Computed values

ThTiO4 (space group I41/a) / r2SCAN / formation energy -3.75 eV per atom
NaCuPt<sub>2</sub>O<sub>6</sub> (space group Cmmm) / r2SCAN / largest atomic moment 0.49 μB / magnetisation 0.00 T / size of the spin polarisation at Fermi level 0.0 % / lead of parallel spins over the best other order -8 meV per magnetic atom
Ar<sub>2</sub>NaIF<sub>6</sub> (space group Fm-3m) / HSE06 / calculated least direct gap 5.40 eV
NaSr<sub>2</sub>OsO<sub>6</sub> (space group P2<sub>1</sub>/c) / r2SCAN / spin polarisation of a current along its best direction 0.0 % / largest altermagnetic splitting 0.00 eV / mean altermagnetic splitting 0.000 eV / lead of the best altermagnetic order over the best other -15.7 meV per magnetic atom